Compound; Space group; System; Functional; Calculated band gap [eV]; measured
orthorhombic RuSi2As4; Pbca; NSP calculation; r2SCAN+rVV10; 0.68; -
rhombohedral Al(PF6)3; R32; -; GW (G0W0@r2SCAN); 13.45; -
double perovskite NaLa2RuO6; -; -; HSE06 hybrid DFT; 2.73; -
orthorhombic MgB2C2; Pbcn; -; HSE06 hybrid DFT; 1.71; -
monoclinic BiPtAlSe4; P21/m; -; r2SCAN+rVV10; 0.00; -
orthorhombic Ag5S3; Amm2; -; r2SCAN+rVV10; 0.00; -
ZnNiSb2O5; P1; -; r2SCAN+U+rVV10; 2.24; -
orthorhombic NiC; Cmcm; -; r2SCAN+rVV10; 0.00; -
rhombohedral ScNbFe3Al; R3m; -; r2SCAN meta-GGA; 0.00; -
tetragonal BaLaTiS4; P4/nmm; -; HSE06 hybrid DFT; 1.41; -
ZnSi2O5; P21; -; r2SCAN meta-GGA; 4.43; -
triclinic CuMoF5; P-1; -; r2SCAN+U; 0.79; -
orthorhombic Mg3WN4; Pmn21; -; HSE06 hybrid DFT; 4.83; -
orthorhombic CaSn2O4; Imma; -; HSE06 hybrid DFT; 2.37; -
monoclinic Hf2TaC; C2; -; r2SCAN meta-GGA; 0.00; -
rhombohedral CaSO4; R3m; -; DD-r2SCANH; 9.54; -
trigonal PbRuTeO6; P-31c; -; HSE06 hybrid DFT; 2.01; -
tetragonal Fe5O8; P43212; -; HSE06 hybrid DFT; 1.64; -
monoclinic Si2O3S; P21; -; r2SCAN+rVV10; 5.31; -
monoclinic ordered ZnSb0.5As1.5; P21/c; NSP calculation; r2SCAN+rVV10; 0.40; -
trigonal ScNbO3; P-3m1; -; r2SCAN meta-GGA; 0.00; -
orthorhombic Sr2Zn2TiN4; Aea2; -; r2SCAN meta-GGA; 2.55; -
chalcopyrite ZnGeAs2; -; -; r2SCAN+rVV10; 0.67; band gap 1.15 eV (chalcopyrite, at Γ)
trigonal CuInGe2P4; P-3m1; -; r2SCAN+rVV10; 0.00; -